Formula & Space group & Case & Method & Result \\
\hline
ordered MgSe0.5S0.5 & R-3m, #166 & - & Boltzmann equation in the hybrid HSE06 & share of the lattice thermal conductivity that is tunnelling between modes at 300 K by the Boltzmann equation in HSE06 4.20 %; ratio of the best direction's lattice thermal conductivity to the worst's at 300 K by the Boltzmann equation in HSE06 1.01; lattice thermal conductivity in HSE06 at 300 K in the worst direction 5.00 W/(m K); mean width of the phonons, as a share of their frequency, at 300 K by the Boltzmann equation in HSE06 2.45 %; mean lattice thermal conductivity at 300 K by the Boltzmann equation in HSE06 5.05 W/(m K) \\
Al2CN & P-4m2, #115 & - & DFT-r2SCAN & net moment 0.00 μB/atom \\
ordered ZnGe0.5Si0.5P2 & I-4, #82 & - & Boltzmann equation in r²SCAN & share of the lattice thermal conductivity that is tunnelling between modes at 300 K by the Boltzmann equation in r2SCAN 0.30 %; ratio of the best direction's lattice thermal conductivity to the worst's at 300 K by the Boltzmann equation in r2SCAN 1.06; lattice thermal conductivity in its worst direction at 300 K by the Boltzmann equation in r2SCAN 29.44 W/(m K); mean width of the phonons, as a share of their frequency, at 300 K by the Boltzmann equation in r2SCAN 0.74 %; mean lattice thermal conductivity in r2SCAN at 300 K 30.65 W/(m K) \\
AlTi2AsO8 & I-42d, #122 & - & DFT-HSE06 & volume 10.6 Å³/atom \\
hexagonal tungsten disilicide & - & - & Boltzmann transport in two models of scattering (r²SCAN's bands fitted to HSE06's, with spin-orbit coupling) & two-signed Seebeck coefficient at 600 K 7 μV/K \\
YIn2SbO7 & Imma, #74 & - & DFT-r2SCAN & computed band gap 2.11 eV \\
Li5B3C11F2 & P3, #143 & - & DFT-HSE06 & computed band gap 0.89 eV \\
wurtzite gallium antimonide & P63mc, #186 & - & DFT-r2SCAN & volume 28.8 Å³/atom \\
orthorhombic zinc silicon nitride & - & (100) surface plane & DFT-r2SCAN & surface energy 2.14 J/m2 \\
Hf4WO11 & C2, #5 & - & DFT-HSE06 & energy of formation -3.20 eV/atom \\
Nb4As3Se & P-6m2, #187 & (40-41) surface plane & DFT-r2SCAN & surface energy 1.78 J/m2 \\
Li2Ge2Te3 & R-3m & - & DFT-HSE06 & computed least direct gap 1.55 eV \\